{"compound": "BaPd2InSn", "space_group": "P4/nmm", "method": "r2SCAN meta-GGA", "resistivity × MFP, worst axis [×10⁻¹⁶ Ω m²]": 50.4}